Q: What does r²SCAN on HSE06 geometries give for interstitial nitrogen in monoclinic ZrO₂ (charge -2, spin 1/2, about C1 symmetry, nucleus: Zr with 7 O at 2.10 to 2.44 Å and 1 N at 2.17 Å, 2.17 Å from the atom with the most spin) (remark: this charge is never the stable one)?
A: The quadrupole coupling eQVzz/h of ⁹¹Zr is 26.4 MHz and the net spin on the atom (in its Voronoi cell) is 0.005 electrons.

Q: What does r2SCAN meta-GGA give for a native lanthanum interstitial in cubic Al₂La intermetallic in Fd-3m (lowest-energy non-dumbbell interstitial found, in an open site)?
A: The relaxation volume (96-site supercell) is 52.6 Å³ and the Bader charge of the interstitial La atom is 0.00 e.

Task: estimate the ωB97M-V without VV10//ωB97X-D3(BJ) result for gaseous Zn(allyl) (name: (allyl)zinc).
Answer: dipole moment 0.54 D

Q: What does HSE06 hybrid DFT give for an antimony-for-lanthanum substitution in hexagonal La₂O₃ in P-3m1 (ground-state configuration in each charge state) (remark: not checked against measurements)?
A: The change in formation energy at a hydrostatic volume change of -1.5% (charge -2, Fermi level at the valence band top) is 208 meV, the change in formation energy at a hydrostatic volume change of +1.5% (charge -2, Fermi level at the valence band top) is -227 meV, the change in formation energy at -2% biaxial strain in the (001) plane (charge -2, Fermi level at the valence band top) is 349 meV, the change in formation energy at +2% biaxial strain in the (001) plane (charge -2, Fermi level at the valence band top) is -683 meV, the change in formation energy at -1% strain under uniaxial stress along [100] in the most favourable orientation (charge -2, Fermi level at the valence band top) is -65 meV and the change in formation energy at +1% strain under uniaxial stress along [100] in the most favourable orientation (charge -2, Fermi level at the valence band top) is -137 meV.

Q: What does r2SCAN meta-GGA give for the V_Ni–C complex in cubic Ni₃Si (nickel silicide) in Pm-3m (C in 5-fold Ni coordination) (remark: not checked against measurements)?
A: The binding energy of interstitial C to the vacancy (positive if they attract, without zero-point energy) is 0.53 eV and the binding energy of interstitial C to the vacancy (positive if they attract, with zero-point energy) is 0.54 eV.

Task: estimate the RPBE ΔSCF on r²SCAN+rVV10 geometries result for a surface Al atom (bonded to 6 Ru and 3 Al, and to C and Mo of the adsorbate; level with the adsorbate-free surface's top heavy atom; one of 2 alike) beside intact adsorbed Mo(CO)6 on clean RuAl(110) (adsorption density 1.00 nm⁻²) (remark: its lab check passed, but had no case like this; at best metastable, as a reacted form is lower).
Answer: core-level Al 2p3/2 binding-energy shift (relative to the substrate's own line) 0.50 eV

Q: What does rev-vdW-DF2//r²SCAN+rVV10 give for NEtMe2 adsorbed on α-cristobalite SiO2(101) with 4.9 single silanols per nm² (intact molecule, surface coverage 0.61 nm^-2) (remark: the same calculation in r2SCAN+rVV10 missed its lab check)?
A: The adsorption energy (negative if bound) is -0.92 eV.

Task: estimate the r²SCAN+rVV10 result for one In atom on free-standing monolayer 1T-ZrS2 with one S vacancy in the upper face (where it lands from above).
Answer: Bader charge of In 0.39 e, shortest In-S distance 2.89 Å and shortest In-Zr distance 3.56 Å

Q: What does rev-vdW-DF2 on r²SCAN+rVV10 geometries give for one HF molecule in borophosphosilicate glass (BPSG) with 3 B and 2 P atoms per 14 Si atoms (Si₂₈B₆P₄O₇₅ cell) (guest in the most stable position of one cell, its centre 2.58 Å from the nearest atom of the empty glass, nearest guest–host pair H–O at 1.56 Å) (remark: not checked against measurements; the glass is a bond-switching model; for the intact gas, which may also react with the glass)?
A: The solution energy (from the free gas, negative if bound) is -0.79 eV.

Q: What does r2SCAN meta-GGA give for a Ga atom (bonded to 5 O; 3.73 Å from the defect) at an O vacancy holding one H (charge -1; as H on metal; the missing O was bonded to 3 Ga; nearest metals Ga at 1.6 Å, Ga at 1.6 Å, Ga at 2.1 Å, Ga at 3.3 Å and Ga at 3.4 Å) in non-crystalline Ga₂O₃ (remark: such values missed their lab check; a learned potential made the glass; metals trap two of the electrons, and in HSE06 such forms are almost never as stable as charge +1; the sign means little, as η is near 1)?
A: The quadrupole coupling C_Q of ⁷¹Ga is -29.6 MHz and the field-gradient asymmetry η is 0.91.

Task: estimate the GGA-PBEsol result for the Σ83 [11-2](735) symmetric tilt GB in FCC Cu (remark: not checked against measurements).
Answer: work of separation 2.82 J/m²

Q: What does r2SCAN meta-GGA give for cementite-type Pd₃P (geometry optimized at the r²SCAN level, axis convention c < a < b)?
A: The product ρλ of resistivity and mean free path (constant mean free path, along a) is 16.3 ×10⁻¹⁶ Ω m², the product ρλ of resistivity and mean free path (constant mean free path, along b) is 19.5 ×10⁻¹⁶ Ω m², the product ρλ of resistivity and mean free path (constant mean free path, along c) is 16.9 ×10⁻¹⁶ Ω m² and the product ρλ of resistivity and mean free path (constant mean free path, from the conductivity's mean over directions) is 17.5 ×10⁻¹⁶ Ω m².